Ta3Nb4N7 (space group No. 139), -3% biaxial strain parallel to (001) / DFT-PBE / unit cell dimension a 3.016 Å / lattice parameter c 32.26 Å / crystallographic density Dx 11.46 g/cm3 / average nearest-neighbor distance 2.152 Å / shortest Nb–neighbor distance in the first coordination shell 2.153 Å / maximum first-shell bond length around niobium 2.472 Å
Ba2FeTaO6 (space group P4/mmm) / DFT-PBE (remark: not the ground state) / unit cell dimension a 4.035 Å / lattice parameter c 8.536 Å / crystallographic density Dx 7.258 g/cm3 / average nearest-neighbor distance 2.164 Å / shortest Ba–neighbor distance in the first coordination shell 2.805 Å / maximum first-shell bond length around barium 3.075 Å
NbW3S2Se6 (space group Cm), +1.6% biaxial strain in the (001) plane / PBE+D3(BJ) / unit cell dimension a 26.10 Å / length of lattice vector b 3.337 Å / lattice parameter c 5.662 Å / crystallographic density Dx 8.179 g/cm3 / average nearest-neighbor distance 2.482 Å / shortest S–neighbor distance in the first coordination shell 2.408 Å
ScYAl2O6 (space group No. 155), at 3 GPa / DFT-PBEsol / unit cell dimension a 5.170 Å / lattice parameter c 12.45 Å / crystallographic density Dx 4.905 g/cm3 / average nearest-neighbor distance 1.922 Å / shortest Al–neighbor distance in the first coordination shell 1.858 Å / maximum first-shell bond length around aluminum 1.895 Å
LaYLu2O6 (space group No. 6), uniaxially strained by +2% along [100] / DFT-r2SCAN / unit cell dimension a 5.980 Å / length of lattice vector b 3.628 Å / lattice parameter c 6.483 Å / crystallographic density Dx 7.956 g/cm3 / average nearest-neighbor distance 2.240 Å / shortest Lu–neighbor distance in the first coordination shell 2.116 Å
ordered Ba0.5Sr0.5TiO3 (space group No. 160) / DFT-PBEsol / unit cell dimension a 5.573 Å / lattice parameter c 13.68 Å / crystallographic density Dx 5.642 g/cm3 / average nearest-neighbor distance 2.065 Å / shortest Sr–neighbor distance in the first coordination shell 2.702 Å / maximum first-shell bond length around strontium 2.880 Å
BaK2S2 (space group No. 164), uniaxially strained by +1% along [11-20] / DFT-PBEsol / unit cell dimension a 4.810 Å / lattice parameter c 7.881 Å / crystallographic density Dx 2.923 g/cm3 / average nearest-neighbor distance 3.074 Å / shortest S–neighbor distance in the first coordination shell 3.032 Å / maximum first-shell bond length around sulfur 3.305 Å
AuCo9In2 (space group No. 65), at 6 GPa / DFT-PBE / unit cell dimension a 5.219 Å / length of lattice vector b 15.67 Å / lattice parameter c 3.700 Å / crystallographic density Dx 10.50 g/cm3 / average nearest-neighbor distance 2.572 Å / ⟨d⟩ from the Co site to its 12 NNs 2.613 Å